Q: What does a learned potential, on a structure that the potential relaxed and DFT didn't give for La2Cd in P63/mmc, #194?
A: The volume of the MLFF-optimized structure without DFT optimization is 31.56 Å^3/atom, the MLIP formation energy (MLIP-relaxed structure, no DFT relaxation) is -0.185 eV/atom and the machine-learned force field energy above the hull of competing phases (MLFF-optimised geometry, not optimised by DFT) is 46 meV per atom.